Within HSE06, a neutral vacancy on the Mg sublattice (v$_{\mathrm{Mg}}$) in Mg$_{2}$VRh$_{5}$B$_{2}$ [P4/mbm] (40-site supercell) is found to have a near-Fermi-level density of states (DOS, window half-width ≈ 0.4 eV) of 0.224 states/eV per atom, a spin polarization near the Fermi level of -0.07 %, a net magnetic moment of the simulation cell (spin only) of 2.648 Bohr magnetons and a maximum local spin moment of 1.130 Bohr magnetons. Within HSE06, TaRhNiCu [I-4m2] is found to have a near-Fermi-level density of states (DOS, window half-width ≈ 0.4 eV) of 0.354 states/eV per atom. Within optPBE-vdW, Co substituting for Zn (5-fold site) in Ba2MgZn3Ga4 [C222] (1 in 9) is found to have a near-Fermi-level density of states (DOS, window half-width ≈ 0.4 eV) of 0.606 states/eV per atom. Al-site Ag (AgAl) in MnFe$_{2}$Al [Fm-3m] (1 out of 8) was studied in r²SCAN (remark: not the ground state), where its near-Fermi-level density of states (DOS, window half-width ≈ 0.4 eV) equals 0.949 states/eV per atom, its spin polarization near the Fermi level equals -49.44 %, its net magnetic moment of the simulation cell (spin only) equals 63.62 Bohr magnetons and its maximum local spin moment equals 2.934 Bohr magnetons. Within r²SCAN, a neutral Pt antisite on the Mg site (PtMg) in MgPt$_{2}$In [I4/mmm] (32-site supercell) is found to have a near-Fermi-level density of states (DOS, window half-width ≈ 0.4 eV) of 0.267 states/eV per atom. P substituting for N (next to 6 Ti) in Ti4NbCN4 [R-3m] (25% P) was studied in r²SCAN, where its near-Fermi-level density of states (DOS, window half-width ≈ 0.4 eV) equals 0.431 states/eV per atom. γ-Ti3O5 [C2/c] was studied in r²SCAN, where its near-Fermi-level density of states (DOS, window half-width ≈ 0.4 eV) equals 0.673 states/eV per atom. Mn-site Cd (CdMn) in MnFe$_{7}$ [I4/mmm] (1 out of 4) was studied in r²SCAN, where its near-Fermi-level density of states (DOS, window half-width ≈ 0.4 eV) equals 0.763 states/eV per atom, its spin polarization near the Fermi level equals -57.92 %, its net magnetic moment of the simulation cell (spin only) equals 84.49 Bohr magnetons and its maximum local spin moment equals 3.457 Bohr magnetons. A neutral Sr vacancy in SrNi2Si2 [I4/mmm] (25-atom cell) was studied in HISS, where its near-Fermi-level density of states (DOS, window half-width ≈ 0.4 eV) equals 0.401 states/eV per atom. A neutral vacancy on the O sublattice (VO) (site 1 of 2) in Ba$_{2}$CaRuO$_{6}$ [I4/m] (30-site supercell) was studied in r²SCAN (remark: not the ground state), where its near-Fermi-level density of states (DOS, window half-width ≈ 0.4 eV) equals 0.430 states/eV per atom, its spin polarization near the Fermi level equals 36.83 %, its net magnetic moment of the simulation cell (spin only) equals 5.562 Bohr magnetons and its maximum local spin moment equals 1.891 Bohr magnetons. Within optB88-vdW, a neutral native Ag interstitial (Ag$_{\mathrm{i}}$) in BaSr$_{2}$Ag$_{6}$ [P6/mmm] (27-site supercell) is found to have a near-Fermi-level density of states (DOS, window half-width ≈ 0.4 eV) of 0.392 states/eV per atom. Te substituting for S (6-fold site) in Nb3S4 [P63/m] (1 in 16) was studied in r²SCAN, where its near-Fermi-level density of states (DOS, window half-width ≈ 0.4 eV) equals 0.430 states/eV per atom. A neutral N interstitial in LaPd6Cu6 [C2/m] (26-atom cell) was studied in N12, where its near-Fermi-level density of states (DOS, window half-width ≈ 0.4 eV) equals 0.402 states/eV per atom. Ni-site Bi (BiNi) in CaF2-type NiSi$_{2}$ (1 out of 16) was studied in LDA, where its near-Fermi-level density of states (DOS, window half-width ≈ 0.4 eV) equals 0.366 states/eV per atom. LaIr$_{2}$Zn$_{2}$B [P4/mmm] was studied in LDA, where its near-Fermi-level density of states (DOS, window half-width ≈ 0.4 eV) equals 0.289 states/eV per atom. Mn-site Au (AuMn) in L21 Co$_{2}$MnGa (1 out of 8) was studied in PBEsol, where its near-Fermi-level density of states (DOS, window half-width ≈ 0.4 eV) equals 0.697 states/eV per atom, its spin polarization near the Fermi level equals 36.80 % and its maximum local spin moment equals 2.749 Bohr magnetons. Cr-site Au (Au$_{\mathrm{Cr}}$) (site 2 of 2) in Cr$_{2}$MoVO$_{6}$ [R3] (1 out of 8) was studied in PBEsol, where its near-Fermi-level density of states (DOS, window half-width ≈ 0.4 eV) equals 0.362 states/eV per atom, its spin polarization near the Fermi level equals -75.14 %, its net magnetic moment of the simulation cell (spin only) equals 3 Bohr magnetons and its maximum local spin moment equals 2.069 Bohr magnetons. Within r²SCAN+SOC, Pd-site Pt (PtPd) (site 1 of 4) in NbPd$_{9}$Ag$_{2}$ [P4/mmm] (1 out of 18) is found to have a near-Fermi-level density of states (DOS, window half-width ≈ 0.4 eV) of 0.763 states/eV per atom. Mn5Si3-type Y$_{5}$Si$_{3}$ was studied in r²SCAN-L, where its near-Fermi-level density of states (DOS, window half-width ≈ 0.4 eV) equals 0.595 states/eV per atom. HfRhP [P31m] was studied in WC, where its near-Fermi-level density of states (DOS, window half-width ≈ 0.4 eV) equals 0.467 states/eV per atom. Within HSE06, Ge-site Sb (SbGe) in Mg$_{3}$Sc$_{3}$CuGe$_{2}$ [P31m] (1 out of 6) is found to have a near-Fermi-level density of states (DOS, window half-width ≈ 0.4 eV) of 0.368 states/eV per atom. Within r²SCAN, Si-site In (InSi) (9-fold site) in ScRh$_{3}$Si$_{7}$ [R-3c] (1 out of 28) is found to have a near-Fermi-level density of states (DOS, window half-width ≈ 0.4 eV) of 0.103 states/eV per atom. GeSi$_{13}$C$_{2}$ [Cm] was studied in optB88-vdW, where its near-Fermi-level density of states (DOS, window half-width ≈ 0.4 eV) equals 0.100 states/eV per atom. Within r²SCAN, Fe-site Mn (Mn$_{\mathrm{Fe}}$) in V$_{3}$Fe [Pm-3n] (1 out of 8) is found to have a near-Fermi-level density of states (DOS, window half-width ≈ 0.4 eV) of 0.804 states/eV per atom. Within HSE06, the La-Sc-Cu compound LaScCu₄ [P6/mmm] is found to have a near-Fermi-level density of states (DOS, window half-width ≈ 0.4 eV) of 0.526 states/eV per atom. Cl substituting for O in La5Si3O [P63/mcm] (1 in 4) was studied in r²SCAN, where its near-Fermi-level density of states (DOS, window half-width ≈ 0.4 eV) equals 0.600 states/eV per atom. Within r²SCAN, a neutral vacancy on the Pd sublattice (VPd) (14-fold site) in Y$_{2}$Pd$_{6}$B [P4/mmm] (36-site supercell) is found to have a near-Fermi-level density of states (DOS, window half-width ≈ 0.4 eV) of 0.273 states/eV per atom. Within r²SCAN+rVV10, O-site N (NO) in Sc$_{6}$Al$_{2}$O [Fm-3m] (1 out of 4) is found to have a near-Fermi-level density of states (DOS, window half-width ≈ 0.4 eV) of 0.921 states/eV per atom. Within rev-vdW-DF2, La3Mo2WN6 [C2/m] is found to have a near-Fermi-level density of states (DOS, window half-width ≈ 0.4 eV) of 0.328 states/eV per atom. Within vdW-DF-cx, BaRu$_{2}$O$_{6}$ [Pbam] is found to have a near-Fermi-level density of states (DOS, window half-width ≈ 0.4 eV) of 0.673 states/eV per atom. Pd substituting for Co (site 4 of 7) in Co7NiCu4 [P3m1] (14.3% Pd) was studied in HSE06 (remark: doubtful: the cell isn't fully relaxed), where its near-Fermi-level density of states (DOS, window half-width ≈ 0.4 eV) equals 0.369 states/eV per atom, its spin polarization near the Fermi level equals -37.28 %, its net magnetic moment of the simulation cell (spin only) equals 13.31 Bohr magnetons and its maximum local spin moment equals 2.200 Bohr magnetons. Within LDA, a neutral Ti vacancy (site 2 of 5) in Ti7WCu8 [Amm2] (32-atom cell) is found to have a near-Fermi-level density of states (DOS, window half-width ≈ 0.4 eV) of 0.792 states/eV per atom.